First-principles data

| Crystal | Space group | Functional | Calculated band gap [eV] |
|---|---|---|---|
| WSn2F8 | #12 | DFT-HSE06 | 2.01 |